PBE0-D3(BJ)//ωB97X-D3(BJ) run on gaseous RuOF4, name: tetrafluorooxoruthenium finished: singlet–triplet electronic energy gap (ET − ES) = 0.26 eV
RPBE//rev-vdW-DF2 run on reaction 2 NH2* → NH3* + NH* on Mo/N-terminated β-Mo2N(001) (remark: the barrier may be too low, as DFT didn't follow the whole path) finished: reaction barrier referenced to the separately adsorbed reactants = 0.65 eV
PBEsol (partly with r²SCAN force constants) + T-matrix and Boltzmann transport run on beta-Si3N4 (space group P63/m), Ge on Si's site, neutral, averaged over directions (remark: the same calculation in r2SCAN missed its lab check; this method makes the pure crystal's conductivity far too high; a defect's relative effect may be much too large) finished: defect concentration for a 10% reduction in lattice thermal conductivity at 300 K = 8.3e+18 cm^-3, defect concentration for a 50% reduction in lattice thermal conductivity at 300 K = 1.3e+20 cm^-3
r²SCAN+rVV10//rev-vdW-DF2 run on the reaction Ru(PhEt)(chd)(g) + 1/9 (CH3)3CNH2(g) → Ru(s) + 43/9 CH3CCH(g) + 1/9 HCN(g), PhEt: ethylbenzene, chd: 1,3-cyclohexadiene (remark: this method missed its lab check, putting depositions too far uphill) finished: ΔE_elec of reaction = 8.77 eV, reaction free energy at 200 °C with each gas at 1 bar = 4.74 eV, reaction free energy at 300 °C with each gas at 1 bar = 4.00 eV, reaction free energy at 400 °C with each gas at 1 bar = 3.25 eV
ωB97M-V//ωB97X-D3(BJ) run on polar dissociation of an isolated GaBr2 molecule to GaBr⁺ and Br⁻ by electron impact (remark: not checked against measurements) finished: Eth (thermochemical, 0 K) = 7.79 eV
PBE0-D3(BJ)//ωB97X-D3(BJ) run on gas-phase ion-pair formation e⁻ + ZnEt(NH2) → Zn(NH2)⁻ + C2H5⁺ + e⁻ (remark: not checked against measurements) finished: Eth (thermochemical, 0 K) = 9.87 eV
r²SCAN+rVV10 run on wurtzite-structure (B4) CoO(0001) with 5.7 bridging OH per nm², standing in for the native oxide of cobalt, reaction O-H* + HfCl4 → O-HfCl3* + HCl at a full inhibitor layer of butanethiol (bound by BuSH + OH* → C4H9S* + H2O; 5.7 per nm²), less one molecule per cell,, 1.40 nm² cell (remark: not checked against measurements) finished: overall reaction energy, separated reactants to separated products = -0.10 eV
LC-ωPBE + transition-state theory with a kT/h prefactor run on a Si dangling bond (backed by two O and one Si) near the interface of SiO2 on Si0.75Ge0.25(110) strained to Si, 1.4 Å into the amorphous SiO2 from interface 1, total charge 0, reaction: Si• + HF → Si-F + H (remark: one path at one site in one model; not checked against measurements) finished: log₁₀ of the forward reaction rate (s⁻¹) including zero-point energy at 125 °C = 4.0, log₁₀ of the forward reaction rate (s⁻¹) including zero-point energy at 400 °C = 7.9, zero-point-corrected log10 of the reverse reaction rate in s⁻¹ at 125 °C = -12.1, zero-point-corrected log10 of the reverse reaction rate in s⁻¹ at 400 °C = -1.6